Simulation summary

Task: estimate the DD-PBE0 on HSE06 geometries result for a substitutional Be impurity at the Al site next to a substitutional Ge impurity at the Al site (Be_Al–Ge_Al) in aluminum nitride (charge +1, spin 1/2, about C1 symmetry, nucleus: N with 4 Al at 1.89 to 1.90 Å, 2.88 Å from the atom with the most spin).
Answer: ¹⁴N isotropic hyperfine coupling constant 3.56 MHz, nitrogen-14 anisotropic hyperfine parameter (A∥ − a)/2 2.53 MHz, quadrupolar coupling constant CQ for nitrogen-14 0.21 MHz and spin density integrated over the atom's Voronoi cell 0.044 electrons